First-principles data

When Hf6In2N (P-3m1, No. 164) is calculated with rVV10, the density of electronic states g(E) within roughly 0.4 eV on either side of the Fermi level is 0.875 states/eV per atom.

We ran HSE on ScHfZr2N4 (P2/m, No. 10) and found that its density of electronic states g(E) within roughly 0.4 eV on either side of the Fermi level is 0.235 states/eV per atom.

We ran r²SCAN on La2Pd3Ge5 (C2/c, No. 15) and found that its density of electronic states g(E) within roughly 0.4 eV on either side of the Fermi level is 0.336 states/eV per atom.

We ran r²SCAN+D3(BJ) on Ta2Sn3Se10 (P-3m1) and found that its density of electronic states g(E) within roughly 0.4 eV on either side of the Fermi level is 0.277 states/eV per atom.

We ran vdW-DF3-opt2 on Tl substituting for Al in TiNi2Al (P63/mmc) (1 in 8) and found that its density of electronic states g(E) within roughly 0.4 eV on either side of the Fermi level is 0.703 states/eV per atom.

When a neutral Ru interstitial in TaRu3B (Pm-3m) (40-atom cell) is calculated with GGA-PBEsol, the density of electronic states g(E) within roughly 0.4 eV on either side of the Fermi level is 0.420 states/eV per atom.

We ran r²SCAN+rVV10 on Cr incorporated on the Nb sublattice in 2H-NbSe2 (P63/mmc, No. 194) (1 in 8) (remark: doubtful: the cells may be in different spin or electronic states, so their differences needn't come from the stated change) and found that its density of electronic states g(E) within roughly 0.4 eV on either side of the Fermi level is 0.333 states/eV per atom, its spin polarization near E_F is -40.47 % and its total spin moment per cell is 6.228 μ_B.

We ran GGA-PBEsol on Al substituting for As in Ni7GaAs2 (I4/mmm) (1 in 10) and found that its density of electronic states g(E) within roughly 0.4 eV on either side of the Fermi level is 0.590 states/eV per atom.

We ran GGA-PBEsol on Ir and found that its density of electronic states g(E) within roughly 0.4 eV on either side of the Fermi level is 0.899 states/eV per atom.

We ran HSE on Ti incorporated on the Ta sublattice in TaB (Cmcm, No. 63) (1 in 14) and found that its density of electronic states g(E) within roughly 0.4 eV on either side of the Fermi level is 0.158 states/eV per atom.

When Fe9O10 (P-1, No. 2) is calculated with SCAN+rVV10 (remark: not the ground state), the density of electronic states g(E) within roughly 0.4 eV on either side of the Fermi level is 0.321 states/eV per atom, the spin polarization near E_F is -99.93 % and the largest local magnetic moment (spin contribution) is 3.850 μ_B.

We ran HSE on a neutral N vacancy (site 2 of 4) in TaNb2N3 (Imm2, No. 44) (24-atom cell) and found that its density of electronic states g(E) within roughly 0.4 eV on either side of the Fermi level is 0.210 states/eV per atom.

When Zr incorporated on the Sc sublattice in LaScTiIr2 (I-4m2, No. 119) (1 in 5) is calculated with HSE (remark: doubtful: the average over energy may be far from the value at the Fermi level itself, and can even change the other way), the density of electronic states g(E) within roughly 0.4 eV on either side of the Fermi level is 0.753 states/eV per atom.

We ran OFR2 on a neutral Ni vacancy (next to 8 Ni and 4 Sb) in Ni6InSb (P4/mmm, No. 123) (32-atom cell) (remark: doubtful: the average over energy may be far from the value at the Fermi level itself, and can even change the other way) and found that its density of electronic states g(E) within roughly 0.4 eV on either side of the Fermi level is 0.887 states/eV per atom.

When Ag incorporated on the In sublattice in TiAl3-type Pd3In (I4/mmm, No. 139) (1 in 8) is calculated with MGGAC, the density of electronic states g(E) within roughly 0.4 eV on either side of the Fermi level is 0.564 states/eV per atom.

We ran HSE on orthorhombic MnAl6 and found that its density of electronic states g(E) within roughly 0.4 eV on either side of the Fermi level is 0.216 states/eV per atom.

We ran HSE on a neutral Au-on-Si antisite in LaAuSi (P63mc, No. 186) (24-atom cell) and found that its density of electronic states g(E) within roughly 0.4 eV on either side of the Fermi level is 0.421 states/eV per atom.

We ran optB88-vdW on TaMoWAl (I4/mmm, No. 139) and found that its density of electronic states g(E) within roughly 0.4 eV on either side of the Fermi level is 0.919 states/eV per atom and its excess enthalpy over a mechanical mixture of P4/mmm Ta2WAl and P4/mmm Mo2WAl is 47.32 meV atom⁻¹.

When Co substituting for Ru (site 4 of 5) in Ru4Ir (P-6m2) (12.5% Co) is calculated with PBEsol+SOC, the density of electronic states g(E) within roughly 0.4 eV on either side of the Fermi level is 0.929 states/eV per atom, the total spin moment per cell is 1.217 μ_B, the largest local magnetic moment (spin contribution) is 1.234 μ_B and the largest single-atom μ_orb (magnitude) is 0.063 μ_B.

When vanadium incorporated on the Al sublattice in Pt3Al (I4/mcm, No. 140) (1 in 8) is calculated with SOGGA11, the density of electronic states g(E) within roughly 0.4 eV on either side of the Fermi level is 0.537 states/eV per atom.

When Ca2AgAl7 (P4mm) is calculated with mBEEF, the density of electronic states g(E) within roughly 0.4 eV on either side of the Fermi level is 0.222 states/eV per atom.

When YbSi3 (I4/mmm, No. 139) is calculated with HSE, the density of electronic states g(E) within roughly 0.4 eV on either side of the Fermi level is 0.301 states/eV per atom.

We ran r²SCAN on a neutral Sn interstitial in Y3Pt12Sn (P4/mmm, No. 123) (32-atom cell) and found that its density of electronic states g(E) within roughly 0.4 eV on either side of the Fermi level is 0.388 states/eV per atom.

We ran GGA-PBEsol on C incorporated on the N sublattice in Mo3Pd2N (P4132, No. 213) (1 in 4) and found that its density of electronic states g(E) within roughly 0.4 eV on either side of the Fermi level is 0.593 states/eV per atom.

When Pb incorporated on the Nb sublattice in Nb2C (P-3m1, No. 164) (1 in 18) is calculated with optB88-vdW, the density of electronic states g(E) within roughly 0.4 eV on either side of the Fermi level is 0.460 states/eV per atom.

When vanadium incorporated on the Hf sublattice in HfTi4NbN6 (P4mm, No. 99) (1 in 4) is calculated with N12, the density of electronic states g(E) within roughly 0.4 eV on either side of the Fermi level is 0.456 states/eV per atom.

We ran r²SCAN on Mo incorporated on the Fe sublattice in FeCo7 (Fm-3m, No. 225) (1 in 4) and found that its density of electronic states g(E) within roughly 0.4 eV on either side of the Fermi level is 0.695 states/eV per atom, its spin polarization near E_F is -53.13 %, its total spin moment per cell is 57.18 μ_B and its largest local magnetic moment (spin contribution) is 2.946 μ_B.

When Pt incorporated on the Au sublattice in NbAu2 (P6/mmm, No. 191) (8.33% Pt) is calculated with r²SCAN+SOC, the density of electronic states g(E) within roughly 0.4 eV on either side of the Fermi level is 0.304 states/eV per atom.

When Y2Zn6Ge3 (P-62m, No. 189) is calculated with HSE, the density of electronic states g(E) within roughly 0.4 eV on either side of the Fermi level is 0.137 states/eV per atom.

We ran r²SCAN-L on Zr6CoAs2 (P31m, No. 157) and found that its density of electronic states g(E) within roughly 0.4 eV on either side of the Fermi level is 0.860 states/eV per atom.

When Sb substituting for Ge (site 1 of 5) in SnSi6C2Ge5 (P1) (1 in 10) is calculated with GGA-PBEsol, the density of electronic states g(E) within roughly 0.4 eV on either side of the Fermi level is 0.160 states/eV per atom.

When a neutral Cu vacancy in Au2Cu3 (R-3m, No. 166) (35-atom cell) is calculated with GGA-PBEsol, the density of electronic states g(E) within roughly 0.4 eV on either side of the Fermi level is 0.301 states/eV per atom.